Computed values

When tetragonal MnSiSr (space group P4/nmm, tetragonal) is calculated with r2SCAN, the nearest-neighbour Mn–Si distance is 2.61 Å and the nearest-neighbour Sr–Si distance is 3.24 Å.
We ran r2SCAN on tetragonal NiP₂Y (space group P4/nmm, tetragonal) and found that its nearest-neighbour Ni–P distance is 2.24 Å, its nearest-neighbour P–P distance is 2.64 Å and its nearest-neighbour Y–P distance is 2.89 Å.
When tetragonal CoNi₄Zn₅ (space group P4/mmm, tetragonal) is calculated with r2SCAN, the nearest-neighbour Ni–Zn distance is 2.48 Å and the nearest-neighbour Co–Zn distance is 2.55 Å.
We ran r2SCAN on orthorhombic BPdRh (space group Fdd2, orthorhombic) and found that its nearest-neighbour Rh–B distance is 2.09 Å and its nearest-neighbour Pd–B distance is 2.21 Å.